Simulation summary

crystal  space group  case  functional  H adsorption energy (RPA) [eV]
LaPd2Al2  P4/nmm  (001) surface  RPA, on RPBE's structures  -0.50
TaIr (100) surface  #51  sites: 1  RPA, on RPBE's structures  -0.61
PrAsO4  I41/a  (001) surface, sites: 1  the study of adsorption in the RPA (on RPBE's orbitals and r2SCAN's structures)  1.05
MnRhAl<sub>2</sub> (112) surface  #139  sites: 1  RPA, on RPBE's structures  -0.11